* MgTi₃Zn₄(010) surface (Pmmm), terminated by Ti₂Zn₂ over MgTiZn₂ and, on the other side, terminated by MgTiZn₂ over Ti₂Zn₂: r2SCAN meta-GGA average surface energy 1.58 J/m², average of the principal surface stresses (mean of both faces, tension positive) 1.0 N/m
* ScRhGe (P-62m), (10-10) surface, ending in Sc over Ge: r2SCAN meta-GGA direction-averaged surface stress (tensile positive) 3.0 N/m
* Sr5Zr3F22 (P21212), (001) surface, ending in Sr over Sr and 2 F, from the bulk band edges: r2SCAN meta-GGA electron affinity (EA) 1.89 eV
* CdTe, Se substituting for Te (Se_Te), under the most favorable growth conditions for the defect: r2SCAN+rVV10 with HSE06 band edges E_form (E_F at midgap) 0.09 eV
* AgNiF3 (Cmcm), (001) surface, ending in half a plane of AgF over F, from the bulk band edges: r2SCAN+U electron affinity (EA) 4.70 eV
* Si, B–Pt defect pair (B_Si–Pt_Si): HSE06 hybrid DFT E_bind (B_Si′ + Pt_Si•• ⇌ (B_Si-Pt_Si)•, positive = bound) 0.65 eV, E_bind (B_Si′ + Pt_Si• ⇌ (B_Si-Pt_Si)×, positive = bound) 0.43 eV, E_bind (B_Si′ + Pt_Si× ⇌ (B_Si-Pt_Si)′, positive = bound) 0.09 eV
* Y₆C₂PSe₃(100) surface (C2/m), terminated by YCSe over Y and, on the other side, terminated by Y over PSe: r2SCAN meta-GGA average surface energy 0.73 J/m², average of the principal surface stresses (mean of both faces, tension positive) 1.5 N/m
* AlN, Ga–vacancy defect pair (Ga_Al–v_N): HSE06 hybrid DFT net spin magnetic moment m_s at defect charge +3 0 Bohr magnetons, net spin magnetic moment m_s at defect charge +2 1 Bohr magnetons, net spin magnetic moment m_s at defect charge +1 0 Bohr magnetons, net spin magnetic moment m_s at defect charge 0 1 Bohr magnetons, net spin magnetic moment m_s at defect charge -1 0 Bohr magnetons, net spin magnetic moment m_s at defect charge -2 1 Bohr magnetons
* m-ZrO₂, O interstitial (Oᵢ): r2SCAN with HSE06 band edges transition level ε(+/2+) measured from the VBM 0.85 eV, transition level ε(+/2+) measured down from the CBM 4.36 eV, transition level ε(0/+) measured from the VBM 1.02 eV, transition level ε(0/+) measured down from the CBM 4.18 eV, transition level ε(2−/0) measured from the VBM 2.38 eV, transition level ε(2−/0) measured down from the CBM 2.82 eV
* Sn₀.₀₃₃Si₀.₉₆₇ (Fd3̄m), random solid solution: HSE06 hybrid DFT computed bandgap 1.10 eV
* Mn₂VSe₃ (P2₁/m): r2SCAN+rVV10 stacking period per layer in the parent crystal 5.99 Å, closest atomic contact between neighboring layers 3.77 Å
* KNaSmTaO₅ (P4/nmm), F substituting for O (F_O), 8j site at (0.02, 0.02, 0.67): r2SCAN with HSE06 band edges (remark: further charges may be stable) zero-phonon line for hole capture in charge state 0 4.38 eV, lattice reorganization energy λ (h⁺ capture, initial q = 0) 1.37 eV, mean phonon energy ħω for hole capture at q = 0 70 meV, lower-bound Huang-Rhys factor for capture of a hole by the defect with charge 0 19.6, classical energy barrier for hole capture by multiphonon emission at charge 0 1.64 eV, emission peak energy for radiative hole capture in charge state 0 3.00 eV